Simulation summary

formula, case, functional, remark, change in oxygen K-edge X-ray absorption onset energy from that of the same atom without the defect [eV], shift of the intensity-weighted mean energy of the O K-edge absorption vs. the same atom with the defect absent [eV]
non-crystalline Ga-Zn oxide of metal composition Ga:Zn = 5:1, "O atom (neighbours Ga at 1.85 Å (which has 4 O), Ga at 1.90 Å (4 O), Ga at 1.94 Å (3 O); 2.88 Å from the defect) at an O vacancy (charge 0; the missing O was bonded to 2 Ga and 1 Zn; nearest metals Ga at 1.6 Å, Ga at 1.7 Å, Zn at 2.6 Å, Ga at 3.0 Å and Ga at 3.3 Å)", r²SCAN with half a core hole, such values missed their lab check; a learned potential made the glass, -0.39, -0.03
amorphous In-Ga-Zn-O (In:Ga:Zn = 2:3:1), "O atom (neighbours Ga at 1.81 Å (which has 4 O), In at 2.14 Å (5 O), In at 2.17 Å (4 O); 3.38 Å from the defect) at an O vacancy (charge 0; the missing O was bonded to 3 In; nearest metals In at 1.8 Å, In at 2.0 Å, In at 2.5 Å, Zn at 3.4 Å and Ga at 3.5 Å)", LAK with a full core hole on r²SCAN geometries, such values missed their lab check; a learned potential made the glass, -0.32, 0.52
non-crystalline In-Zn oxide of metal composition In:Zn = 5:1, "O atom (neighbours In at 2.17 Å (which has 5 O), In at 2.20 Å (5 O), In at 2.29 Å (5 O), In at 2.45 Å (5 O); 2.4 Å from the defect) at an O vacancy (charge +2; the missing O was bonded to 3 In; nearest metals In at 2.5 Å, In at 2.6 Å, In at 2.6 Å, In at 3.4 Å and In at 3.4 Å)", LAK with a full core hole on r²SCAN geometries, such values missed their lab check; a learned potential made the glass, 0.03, -0.25
non-crystalline In-Zn oxide of metal composition In:Zn = 2:1, "O atom (neighbours In at 2.00 Å (which has 4 O), In at 2.12 Å (6 O), In at 2.16 Å (6 O); 2.0 Å from the defect) at an O vacancy (charge +2; the missing O was bonded to 3 In and 1 Zn; nearest metals In at 2.0 Å, Zn at 2.4 Å, In at 2.5 Å, In at 2.6 Å and Zn at 3.2 Å)", r²SCAN with half a core hole, such values missed their lab check; a learned potential made the glass, 0.10, 0.09
amorphous In-Ga-Zn-O (In:Ga:Zn = 1:3:2), "O atom (of a hydroxyl; neighbours Ga at 1.83 Å (which has 4 O), Zn at 1.92 Å (4 O); H at 0.981 Å; 0.98 Å from the defect) at interstitial H (charge +1; as a hydroxyl; nearest metals Ga at 2.4 Å, Zn at 2.6 Å, Ga at 2.7 Å, Ga at 2.9 Å and Zn at 3.0 Å)", LAK with a full core hole on r²SCAN geometries, such values missed their lab check; a learned potential made the glass, 2.20, 1.11
non-crystalline In-Zn oxide of metal composition In:Zn = 1:5, "O atom (neighbours Zn at 1.91 Å (which has 4 O), Zn at 1.96 Å (3 O), Zn at 2.03 Å (4 O), In at 2.16 Å (5 O); 2.51 Å from the defect) at an O vacancy (charge 0; the missing O was bonded to 1 In and 3 Zn; nearest metals Zn at 1.7 Å, Zn at 1.7 Å, Zn at 1.7 Å, In at 2.5 Å and In at 3.4 Å)", r²SCAN with half a core hole, such values missed their lab check; a learned potential made the glass, -0.57, -0.29
amorphous Ga-Zn oxide (Ga:Zn = 1:1), "O atom (neighbours Ga at 1.91 Å (which has 4 O), Ga at 1.92 Å (4 O), Ga at 1.98 Å (4 O); 2.19 Å from the defect) at an O vacancy (charge +2; the missing O was bonded to 3 Ga; nearest metals Ga at 1.8 Å, Ga at 1.8 Å, Ga at 2.3 Å, Zn at 3.3 Å and Zn at 3.4 Å)", LAK with a full core hole on r²SCAN geometries, such values missed their lab check; a learned potential made the glass; includes a lasting rearrangement of the glass, 0.16, -0.34
low-density a-InGaZnO4 model with ρ = 5.53 g·cm⁻³, "O atom (neighbours Ga at 1.88 Å (which has 4 O), Ga at 1.91 Å (4 O), Zn at 2.06 Å (4 O), Zn at 2.40 Å (4 O); 2.29 Å from the defect) at an O vacancy (charge 0; the missing O was bonded to 1 In, 1 Ga and 1 Zn; nearest metals Zn at 2.2 Å, In at 2.2 Å, Ga at 2.6 Å, Zn at 3.2 Å and Zn at 3.3 Å)", r²SCAN with half a core hole, such values missed their lab check; a learned potential made the glass; it may ionize in a larger cell, -0.05, -0.41
amorphous Ga-Zn oxide (Ga:Zn = 1:2), "O atom (neighbours Zn at 1.94 Å (which has 3 O), Ga at 1.95 Å (4 O), Zn at 2.02 Å (4 O), Zn at 2.14 Å (5 O); 3.47 Å from the defect) at an O vacancy (charge +2; the missing O was bonded to 1 Ga and 3 Zn; nearest metals Zn at 2.3 Å, Zn at 2.4 Å, Zn at 2.7 Å, Ga at 3.0 Å and Ga at 3.5 Å)", LAK with a full core hole on r²SCAN geometries, such values missed their lab check; a learned potential made the glass, -0.14, -0.04
amorphous In-Ga-Zn-O (In:Ga:Zn = 1:4:1), "O atom (neighbours Ga at 1.87 Å (which has 4 O), Ga at 1.92 Å (4 O), Ga at 2.12 Å (5 O); 3.95 Å from the defect) at an O vacancy (charge +2; the missing O was bonded to 1 In and 2 Ga; nearest metals Ga at 2.4 Å, In at 2.5 Å, Ga at 2.9 Å, Ga at 2.9 Å and Ga at 3.3 Å)", r²SCAN with half a core hole, such values missed their lab check; a learned potential made the glass, -0.77, -0.35
amorphous In-Ga-Zn oxide (In:Ga:Zn = 3:2:1), "O atom (of a hydroxyl; neighbours Ga at 1.99 Å (which has 5 O), In at 2.25 Å (6 O), In at 2.28 Å (6 O); H at 1.008 Å; 1.01 Å from the defect) at interstitial H (charge +1; as a hydroxyl; nearest metals In at 2.6 Å, In at 2.6 Å, Ga at 2.6 Å, Ga at 2.7 Å and In at 3.0 Å)", r²SCAN with half a core hole, such values missed their lab check; a learned potential made the glass, 1.91, 1.32
amorphous In-Ga-Zn-O (In:Ga:Zn = 5:1:6), "O atom (of a hydroxyl; neighbours Zn at 1.96 Å (which has 4 O), Zn at 1.99 Å (4 O), In at 2.18 Å (4 O); H at 1.008 Å; 1.01 Å from the defect) at interstitial H (charge +1; as a hydroxyl; nearest metals Zn at 2.4 Å, Zn at 2.4 Å, In at 2.6 Å, Ga at 2.7 Å and In at 2.9 Å)", r²SCAN with half a core hole, such values missed their lab check; a learned potential made the glass, 2.31, 1.53